Calculated properties

CaVHO2 [I4/mcm, no. 140]
functional: DFT (r2SCAN)
maximum on-site magnetic moment: 1.21 μB
μ0M: 0.00 T
energy gain of the FM state over the most stable alternative spin configuration: -170 meV per magnetic atom

trirutile copper(II) tantalate
functional: DFT (r2SCAN)
maximum on-site magnetic moment: 0.75 μB
μ0M: 0.11 T
absolute DOS spin polarization at EF: 100 %

Ti6Sb2N [P-3m1, no. 164]
functional: DFT (r2SCAN)
remark: the magnetic order is undecided
maximum on-site magnetic moment: 0.03 μB
μ0M: 0.03 T
absolute DOS spin polarization at EF: 6 %
energy gain of the FM state over the most stable alternative spin configuration: 0.1 meV per magnetic atom

Sr2InRuO6 [P21/c, no. 14]
functional: DFT-PBE
maximum on-site magnetic moment: 1.49 μB
μ0M: 0.00 T
energy gain of the FM state over the most stable alternative spin configuration: -24 meV per magnetic atom

GdYPt2In [P42/mnm, no. 136]
functional: DFT (r2SCAN)
maximum on-site magnetic moment: 7.05 μB
μ0M: 0.76 T
absolute DOS spin polarization at EF: 1 %
energy gain of the FM state over the most stable alternative spin configuration: 5 meV per magnetic atom

Fe3Ti5O12 [P1, no. 1]
functional: r2SCAN+U
remark: the magnetic order is undecided
maximum on-site magnetic moment: 3.41 μB
μ0M: 0.11 T
energy gain of the FM state over the most stable alternative spin configuration: -14 meV per magnetic atom

LiCoBO3 [P-1]
functional: DFT (r2SCAN)
maximum on-site magnetic moment: 2.46 μB
μ0M: 0.00 T
energy gain of the FM state over the most stable alternative spin configuration: -5 meV per magnetic atom

HfZrFe2H6 [Amm2, no. 38]
functional: DFT (r2SCAN)
maximum on-site magnetic moment: 1.16 μB
μ0M: 0.00 T
absolute DOS spin polarization at EF: 0.0 %
energy gain of the FM state over the most stable alternative spin configuration: -55 meV per magnetic atom

GdLu2Co6 [P-1, no. 2]
functional: DFT (r2SCAN)
maximum on-site magnetic moment: 7.31 μB
μ0M: 0.01 T
absolute DOS spin polarization at EF: 32 %
energy gain of the FM state over the most stable alternative spin configuration: -43 meV per magnetic atom

ZrAl3C3 [P-6m2]
functional: DFT (r2SCAN)
maximum on-site magnetic moment: 0.21 μB
μ0M: 0.09 T
absolute DOS spin polarization at EF: 18 %
energy gain of the FM state over the most stable alternative spin configuration: 0.0 meV per magnetic atom

KV(SO4)2 [C2/m, no. 12]
functional: DFT (r2SCAN)
remark: the magnetic order is undecided
maximum on-site magnetic moment: 1.55 μB
μ0M: 0.14 T
energy gain of the FM state over the most stable alternative spin configuration: 0.0 meV per magnetic atom

KCu3O4 [P4/mmm, no. 123]
functional: DFT (r2SCAN)
maximum on-site magnetic moment: 0.53 μB
μ0M: 0.00 T
energy gain of the FM state over the most stable alternative spin configuration: -99 meV per magnetic atom

La2MnVO6 [C2/m]
functional: r2SCAN+U
remark: the magnetic order is undecided
maximum on-site magnetic moment: 4.10 μB
μ0M: 0.00 T
energy gain of the FM state over the most stable alternative spin configuration: -1 meV per magnetic atom

K2CoI3Br [P21]
functional: r2SCAN+U
remark: the magnetic order is undecided
maximum on-site magnetic moment: 2.58 μB
μ0M: 0.11 T
energy gain of the FM state over the most stable alternative spin configuration: 0.0 meV per magnetic atom

EuFe4P12 [Im-3, no. 204]
functional: DFT (r2SCAN)
maximum on-site magnetic moment: 6.61 μB
μ0M: 0.26 T
absolute DOS spin polarization at EF: 84 %

Fe3PtN [Pm-3m, no. 221]
functional: DFT (r2SCAN)
maximum on-site magnetic moment: 2.66 μB
μ0M: 1.79 T
absolute DOS spin polarization at EF: 71 %
energy gain of the FM state over the most stable alternative spin configuration: 94 meV per magnetic atom
experiment: saturation moment per atom 1.55 μB